Computed values

formula  space group  case  functional  result
InGaAl3Sb5  R3m  +1.5% isotropic strain within the (0001) plane  DFT-HSE06  calculated energy band gap 0.7 eV
HfTiTa2Se2Te6  P1  -  r²SCAN+D3(BJ)  N(E) within ~0.4 eV of EF 0.517 states/eV per atom
NaAgO2  Pmmm  -  RPA@r²SCAN  formation energy -0.7 eV per atom
Pb5S2SeTe2  I4mm  +0.8% isotropic strain within the (110) plane  BLYP  me* 1.29 m₀